Computed values

- F interstitial in a stack of amorphous HfO2 between two TiN(001) electrodes, 9.1 Å from the electrode's outer plane at interface 2, in the amorphous HfO2, 8.6×10¹³ per cm²: hybrid DFT (HSE06) (remark: one site in one model; the defect moves or rebonds away from this site) charge state adopted at the electrode's Fermi energy -1 e, electrons donated by the defect to the electrode (Bader) -0.40, length of the shortest bond formed by the F atom, with Hf 2.150 Å, q_B(F), the net Bader charge -0.82 e
- interstitial F in an amorphous HfO2/amorphous SiO2 stack between TiN(001) electrodes with 1.7 extra O per nm², 11.1 Å from the electrode's outer plane at interface 1 (with the amorphous HfO2) and 1.1 Å from the boundary between the oxides, in the amorphous HfO2, 8.6×10¹³ per cm²: DFT (r2SCAN) (remark: one site in one model; the charge is unsure) charge state adopted at the electrode's Fermi energy -1 e
- Ru on Hf's site in a stack of amorphous HfO2 between Ru(0001) electrodes, 8.5 Å from the electrode's outer plane at interface 1, in the amorphous HfO2, at a site bonded to 7 O, 10.5×10¹³ per cm²: LAK (remark: one site in one model; another charge is nearly as low) charge state adopted at the electrode's Fermi energy -1 e, electrons donated by the defect to the electrode (Bader) -0.39, q_B(Ru), the net Bader charge 1.57 e